We ran r2SCAN ΔSCF on r2SCAN+rVV10 geometries on a Si atom (bonded to 2 H and N, and to 2 W of the surface; one of 2 alike) of intact adsorbed trisilylamine on adsorbate-free W(110) (areal coverage of 0.88 per square nanometer) (remark: not checked against measurements; partly dissociated, with a bond stretched by over 18%; at best metastable, as a reacted form is lower) and found that its core-level Si 2p3/2 binding-energy shift (relative to Si bonded to 3 H and N in gaseous SiH3(NSi2H6), after adding the adsorbate-free surface's work function) is -1.64 eV, its initial-state part of the Si 2p3/2 shift (relative to Si bonded to 3 H and N in gaseous SiH3(NSi2H6), after adding the adsorbate-free surface's work function) is 1.41 eV and its final-state (screening) part of the Si 2p3/2 shift (relative to Si bonded to 3 H and N in gaseous SiH3(NSi2H6), after adding the adsorbate-free surface's work function) is -3.05 eV.